DFT-r2SCAN predicts that LuMnNi4 (F-43m, no. 216) has a magnetization M of 0.91 Bohr magnetons per atom. r²SCAN+rVV10 with independent particles and HSE06's gap predicts that Cs2LaIO6 (Fm-3m, no. 225) (gap: HSE06, wavelength: 589, thickness: 500) has a high-frequency dielectric constant ε∞ in the independent-particle approximation of 3.75.